Compound & System & Functional & Remark & SD over atoms of the O 1s chemical shift (initial state) [eV] & Most negative O 1s core-level binding-energy shift from the average (initial-state approximation) [eV] & Maximum ΔEB(O 1s) (initial-state, relative to the atoms' mean) [eV] \\
\hline
amorphous In-Zn mixed oxide with a molar In-to-Zn ratio of 1:2 & 84 O atoms, pristine, quenched model 7 & r²SCAN & not checked against measurements; a learned potential made the glass & 0.25 & -0.63 & 0.58 \\
amorphous Ga-Zn oxide (Ga:Zn = 5:1) & 102 O atoms, defect-free, quenched sample 7 & r²SCAN & not checked against measurements; a learned potential made the glass & 0.38 & -0.71 & 0.88 \\